Computed values

formula & theory & h_Pt above the clean-surface top atomic plane [Å] & distance of Pt from the ideal lattice position [Å] & shortest d(Pt–Ir) [Å] & q$_{Bader}$(Pt) [e] & max. host atom displacement [Å] \\
\hline
Pt substituting for one Ir atom 2.2 Å beneath the stepped Ir(211) surface & rev-vdW-DF2 & -2.28 & 0.03 & 2.67 & -0.10 & 0.03 \\